First-principles data

[PBEsol+D3] high-pressure clinoenstatite (MgSiO3) [C2/c], Sb substituting for Si, 1 in 12 (remark: doubtful: it includes the strain energy of another functional's geometry): energy of substitution = 7.04 eV
[MACE-MPA-0 (machine-learned potential)] Ge2Sb2SeTe4 [Cm], Pb replacing Sb (Pb_Sb) (next to 2 Se and 4 Te), 1-in-8 replacement: energy of substitution = -0.60 eV
[DFT (r2SCAN)] Sr5CaO6 [C2/m], S replacing O (S_O) (site 2 of 2), 1-in-24 replacement: energy of substitution = 2.42 eV
[DFT (r2SCAN)] InGaN2 [Pm], Cd replacing Ga (Cd_Ga) (site 2 of 3), 1-in-6 replacement: energy of substitution = 3.44 eV
[r2SCAN+D3(BJ)] La5Sn3O [P63/mcm], C substituting for O, 1 in 4: energy of substitution = 5.38 eV
[mBEEF] α-As2Te3, Ga replacing Te (Ga_Te) (site 1 of 3), 1-in-18 replacement (remark: doubtful: it includes the strain energy of another functional's geometry): energy of substitution = 1.17 eV
[DFT (PBEsol)] ScIn [P4/mmm], Hf replacing Sc (Hf_Sc), 1-in-16 replacement: energy of substitution = 0.69 eV
[PET-MAD-S 1.6 (machine-learned potential)] PtSTe [Pm], P substituting for Te (site 1 of 4), 1 in 8 (remark: doubtful: it includes the strain energy of another functional's geometry): energy of substitution = 0.34 eV
[PET-OMAD-S (machine-learned potential)] MgYPt2P2 [P6_3/mmc], Lu replacing Y (Lu_Y), 1-in-6 replacement: energy of substitution = 0.59 eV
[r2SCAN+rVV10] SrFe2OSe2 [Pmmn], Na substituting for Sr, 1 in 4 (remark: not the ground state; doubtful: it includes the strain energy of another functional's geometry): energy of substitution = 2.58 eV
[DFT (r2SCAN)] Pt2Al3 [P-3m1], Ta substituting for Pt, 1 in 18: energy of substitution = 5.07 eV
[DFT (r2SCAN)] SrHfO3 [Cmcm], Gd replacing Sr (Gd_Sr) (4-fold site), 1-in-8 replacement: energy of substitution = 1.50 eV